{"formula": "Co substituting for Si at the coincidence interface of Si-terminated CoSi2(111) with N-terminated wurtzite AlN(000-1)", "case": "one antisite atom per 1.10 nm², matched at 9:13 surface cells, rotated by 13.9°, AlN strained by 0.7% and 0.7%", "xc": "DFT-r2SCAN", "remark": "not checked against measurements; an idealized interface, with no sites tried inside the AlN; the conductor would break within itself first", "antisite free-surface segregation energy, CoSi2 fracture surface vs bulk CoSi2 substitutional site (negative if favourable) [eV]": -1.04}
{"formula": "amorphous phase of HfO2", "case": "reaction Hf-O + HBr → Hf-Br + H-O of one molecule with one Hf-O bond, one reaction site selected for a low transition state, bond length 2.17 Å, 7 O on the attacked Hf, 4 Hf on the leaving O, angles to that bond at O of 101°, 106° and 130°", "xc": "r²SCAN+rVV10", "remark": "a learned potential made the glass; other bonds change too; the molecule splits at another bond first; the attacked bond doesn't fully break", "zero-point vibrational energy correction to the reaction energy (isolated molecule and bare glass as reactants) [eV]": 0.17}